{"formula": "freestanding (100)-oriented HfO₂ thin film 8 cation layers thick, cut from the ferroelectric orthorhombic Pca2_1 phase", "case": "polar c axis, coverage of 2 H₂O per 25 Å² on each face", "xc": "r2SCAN+rVV10", "remark": "not checked against measurements", "layer-averaged bond length for cation layer 1 (layer 1 outermost, both faces averaged) [Å]": 2.126, "layer-averaged bond length for cation layer 2 (layer 1 outermost, both faces averaged) [Å]": 2.128, "layer-averaged bond length for cation layer 3 (layer 1 outermost, both faces averaged) [Å]": 2.130, "layer-averaged bond length for cation layer 4 (layer 1 outermost, both faces averaged) [Å]": 2.130}
{"formula": "a free-standing (010) film of 6 cation layers cut from monoclinic (P21/c) ZrO2", "case": "bare", "xc": "r2SCAN+rVV10", "remark": "not checked against measurements", "layer-averaged bond length for cation layer 1 (layer 1 outermost, both faces averaged) [Å]": 2.092, "layer-averaged bond length for cation layer 2 (layer 1 outermost, both faces averaged) [Å]": 2.145, "layer-averaged bond length for cation layer 3 (layer 1 outermost, both faces averaged) [Å]": 2.136}
{"formula": "free-standing (10-10)-cut membrane of corundum-structured Al₂O₃ (R-3c) comprising 12 cationic layers", "case": "both surfaces with 3 × (2 F in place of one O) per 62 Å² cell each, indexed to a 4.8 Å × 4.8 Å × 13.0 Å cell", "xc": "r2SCAN+rVV10", "remark": "not checked against measurements", "layer-averaged bond length for cation layer 1 (layer 1 outermost, both faces averaged) [Å]": 1.813, "layer-averaged bond length for cation layer 2 (layer 1 outermost, both faces averaged) [Å]": 1.865, "layer-averaged bond length for cation layer 3 (layer 1 outermost, both faces averaged) [Å]": 1.894, "layer-averaged bond length for cation layer 4 (layer 1 outermost, both faces averaged) [Å]": 1.898, "layer-averaged bond length for cation layer 5 (layer 1 outermost, both faces averaged) [Å]": 1.899, "layer-averaged bond length for cation layer 6 (layer 1 outermost, both faces averaged) [Å]": 1.899}
{"formula": "a free-standing (110) film of 8 cation layers cut from polar orthorhombic (Pca21) Hf0.5Zr0.5O2", "case": "polar axis c, Hf and Zr in alternate planes, with 1 × (O replaced by 2 F) on each face per 37 Å² cell", "xc": "r2SCAN+rVV10", "remark": "not checked against measurements", "layer-averaged bond length for cation layer 1 (layer 1 outermost, both faces averaged) [Å]": 2.077, "layer-averaged bond length for cation layer 2 (layer 1 outermost, both faces averaged) [Å]": 2.129, "layer-averaged bond length for cation layer 3 (layer 1 outermost, both faces averaged) [Å]": 2.134, "layer-averaged bond length for cation layer 4 (layer 1 outermost, both faces averaged) [Å]": 2.137}